With evGW0@r2SCAN, we obtain for Al4CO4 (space group No. 36) (+4.5% shear strain between [010] and [100]) a photon energy at which the absorption coefficient reaches 10 μm⁻¹ of 7.158 eV, a reflectivity R(λ = 589 nm) of 6.579 %, a n(589 nm) of 1.690, an extinction coefficient k at 589 nm of 0.000, a n(193 nm) of 1.986 and an extinction coefficient k at 193 nm of 0.005. Experiment gives unstrained Al4CO4 (orthorhombic) a refractive index of 1.985 (at 589 nm, least principal value).

With HSE06, we obtain for Ti3Si4C7 (space group R3m) a theoretical E_g (direct) of 1.974 eV.